Computed values

We ran r2SCAN on an Ir-for-Hf substitution in m-HfO2 (total spin moment of 1 μB in the -4 charge state and 0 μB in the -5 charge state, with a metastable structure in the -4 charge state) (remark: it has rearranged away from the named sites; one charge is never the lowest (negative U); this method missed its lab check) and found that its charge-state transition level (4−/5−) referenced to the VBM is 3.70 eV and its charge-state transition level (4−/5−) under the CBM is 0.89 eV.
When a vacancy on the C sublattice neighboring an O-for-C substitution in 4H-SiC (No. 186) (lowest-energy configuration for each charge state) is calculated with DD-r2SCAN (remark: not checked against measurements), the charge-state transition level (+/0) referenced to the VBM is 1.93 eV, the pressure coefficient of ε(+1/0) − EV is 5 meV/GPa and the d[EC − ε(+1/0)]/dP is -2 meV/GPa.
We ran r2SCAN with HSE06 band edges on a Ge-for-Si substitution in β-Si3N4 (remark: the host's gap may be too narrow) and found that its charge-state transition level (0/2−) referenced to the VBM is 4.68 eV and its charge-state transition level (0/2−) under the CBM is 1.09 eV.